First-principles data

Al3GaHf2 (R-3m, rhombohedral), Mn(Hf), 1 in 8 by PBEsol => substitution energy E_sub 1.94 eV
orthorhombic perovskite potassium metaniobate by PBEsol => calculated widest gap in the density of states around EF 1.957 eV, calculated gap between the highest occupied and lowest unoccupied levels 1.957 eV
GaCu2RuSc4 (R-3m, rhombohedral), Ga(Sc)^{0} (next to 4 Cu, 1 Ga, 3 Ru and 6 Sc), 32-atom cell, from the pure elements by SevenNet-0 (machine-learned potential) => formation enthalpy 0.30 eV
AgBaSi (P63/mmc, hexagonal), (11-20) face, 10.9 Å film by r²SCAN+SOC => calculated E_gap 0.00 eV
LaAuO (R-3m) by MACE-MPA-0 (machine-learned potential) (remark: without LO-TO splitting) => maximum zone-center phonon frequency (no LO-TO splitting) 338 cm^-1
Ga7P3As2Sb2 (Cm), neutral P vacancy (site 3 of 3), 42-atom cell, from the pure elements by SevenNet-0 (machine-learned potential) => formation enthalpy 2.43 eV
K3Ag3As2 (R-3m) by LAK => electron effective mass m* 0.32 m_e
Ga2Mg5Ca (Immm, orthorhombic), (010) face, 12.6 Å film by r²SCAN+SOC => workfunction 3.23 eV